First-principles data

WCl5 + (CH3)3CNH2 → W((CH3)3CNH)Cl4 + HCl (protonolysis, gas phase) by transition-state theory with Eckart tunneling on r²SCAN-D4//ωB97X-D3(BJ) (remark: the same calculation in ωB97M-V missed its lab check on rates; strong spin-orbit coupling is left out) => log10 of the rate constant in cm³ molecule⁻¹ s⁻¹ (100 °C, high-pressure limit) -16.5, log10 of the rate constant in cm³ molecule⁻¹ s⁻¹ (200 °C, high-pressure limit) -16.2, log10 of the rate constant in cm³ molecule⁻¹ s⁻¹ (300 °C, high-pressure limit) -16.0, log10 of the rate constant in cm³ molecule⁻¹ s⁻¹ (400 °C, high-pressure limit) -15.8
homogeneous gas-phase silylation step YCl3 + Si2H6 → Y(SiH3)Cl2 + SiH3Cl by transition-state theory with Eckart tunneling on PBE0-D3(BJ)//ωB97X-D3(BJ) (remark: not checked against measurements) => log10 of the rate constant in cm³ molecule⁻¹ s⁻¹ (100 °C, high-pressure limit) -28.0, log10 of the rate constant in cm³ molecule⁻¹ s⁻¹ (200 °C, high-pressure limit) -24.3, log10 of the rate constant in cm³ molecule⁻¹ s⁻¹ (300 °C, high-pressure limit) -22.3, log10 of the rate constant in cm³ molecule⁻¹ s⁻¹ (400 °C, high-pressure limit) -21.1
the gas-phase addition WO2Cl2 + CH4 → W(CH3O)(OH)Cl2 by transition-state theory with Eckart tunneling on ωB97M-V//ωB97X-D3(BJ) (remark: not checked against measurements; needs a change of spin, so may be far slower; may be far slower at low pressure; a path in another spin may be far faster; strong spin-orbit coupling is left out) => log10 of the rate constant in cm³ molecule⁻¹ s⁻¹ (100 °C, singlet path, high-pressure limit) -67.5, log10 of the rate constant in cm³ molecule⁻¹ s⁻¹ (200 °C, singlet path, high-pressure limit) -56.0, log10 of the rate constant in cm³ molecule⁻¹ s⁻¹ (300 °C, singlet path, high-pressure limit) -48.4, log10 of the rate constant in cm³ molecule⁻¹ s⁻¹ (400 °C, singlet path, high-pressure limit) -43.0
reaction of ZnCl2 with HI to form ZnClI and HCl in the gas phase by transition-state theory with Eckart tunneling on CCSD(T)//ωB97X-D3(BJ) (remark: the same calculation in ωB97M-V missed its lab check on rates; its basis overbinds saddles with such heavy atoms, so the barrier is probably too low) => log10 of the rate constant in cm³ molecule⁻¹ s⁻¹ (100 °C, high-pressure limit) -12.7, log10 of the rate constant in cm³ molecule⁻¹ s⁻¹ (200 °C, high-pressure limit) -12.6, log10 of the rate constant in cm³ molecule⁻¹ s⁻¹ (300 °C, high-pressure limit) -12.4, log10 of the rate constant in cm³ molecule⁻¹ s⁻¹ (400 °C, high-pressure limit) -12.3
gas-phase reaction WCl5 + cyclo[CH2SiH2CH2SiH2] → W(CH2SiH2CH2SiH2Cl)Cl4, second reactant: a molecular model of a carbosilane ring of two Si; surface modeled: a low-k organosilicate by transition-state theory with Eckart tunneling on ωB97M-V//ωB97X-D3(BJ) (ωB97X-V for some structures) (remark: not checked against measurements; strong spin-orbit coupling is left out) => log10 of the rate constant in cm³ molecule⁻¹ s⁻¹ (100 °C, high-pressure limit) -25.0, log10 of the rate constant in cm³ molecule⁻¹ s⁻¹ (200 °C, high-pressure limit) -22.9, log10 of the rate constant in cm³ molecule⁻¹ s⁻¹ (300 °C, high-pressure limit) -21.4, log10 of the rate constant in cm³ molecule⁻¹ s⁻¹ (400 °C, high-pressure limit) -20.4
metathesis reaction MoBr4 + AlH3 → MoHBr3 + AlH2Br in the gas phase by transition-state theory with Eckart tunneling on r²SCAN-D4//ωB97X-D3(BJ) (remark: not checked against measurements; in ωB97M-V at 300 °C it's limited by collisions, so only an upper bound; part of the path wasn't followed, so the barrier may be higher; overstated, as the saddle lies below the reactants) => log10 of the rate constant in cm³ molecule⁻¹ s⁻¹ (100 °C, high-pressure limit) -9.4, log10 of the rate constant in cm³ molecule⁻¹ s⁻¹ (200 °C, high-pressure limit) -9.3, log10 of the rate constant in cm³ molecule⁻¹ s⁻¹ (300 °C, high-pressure limit) -9.4, log10 of the rate constant in cm³ molecule⁻¹ s⁻¹ (400 °C, high-pressure limit) -9.6
gas-phase ligand exchange MoH2Cp2 + Al(CH3)3 → MoH(CH3)Cp2 + AlH(CH3)2 by transition-state theory with Eckart tunneling on ωB97M-V//ωB97X-D3(BJ) (remark: not checked against measurements) => log10 of the rate constant in cm³ molecule⁻¹ s⁻¹ (100 °C, high-pressure limit) -36.1, log10 of the rate constant in cm³ molecule⁻¹ s⁻¹ (200 °C, high-pressure limit) -31.7, log10 of the rate constant in cm³ molecule⁻¹ s⁻¹ (300 °C, high-pressure limit) -28.9, log10 of the rate constant in cm³ molecule⁻¹ s⁻¹ (400 °C, high-pressure limit) -26.8
metathesis reaction CrO2Cl2 + BH3 → CrH(O)2Cl + BH2Cl in the gas phase by transition-state theory with Eckart tunneling on CCSD(T)//ωB97X-D3(BJ) (remark: not checked against measurements; overstated, as the saddle lies below the reactants; its basis overbinds saddles with such heavy atoms, so the barrier is probably too low) => log10 of the rate constant in cm³ molecule⁻¹ s⁻¹ (100 °C, high-pressure limit) -11.9, log10 of the rate constant in cm³ molecule⁻¹ s⁻¹ (200 °C, high-pressure limit) -12.1, log10 of the rate constant in cm³ molecule⁻¹ s⁻¹ (300 °C, high-pressure limit) -12.2, log10 of the rate constant in cm³ molecule⁻¹ s⁻¹ (400 °C, high-pressure limit) -12.3